At the rev-vdW-DF2 level, an ordered monolayer of the alcohol C18H38O (R-OH → RO* + H*, R = octadecyl, H* on a surface anion) on clean β-Ga2O3 (010) surface (2-molecule cell, 2.91 molecules/nm²) (remark: not checked against measurements; the uncoated surface has a lower, rebuilt form) shows a reaction energy per molecule relative to the uncoated surface and gas-phase molecules (negative = favorable) of -3.35 eV and an energy change per unit area on reaction of the gas with the uncoated surface (negative if energy is released) of -9.7 eV/nm².